Be2GeSiN4 [I-4, #82], conduction electrons by r2SCAN + spin-orbit coupling -> largest ratio of power factor to scattering time at 300 K with a thermopower of at least 100 μV/K in magnitude 6.5 ×10¹⁰ W/(m K² s)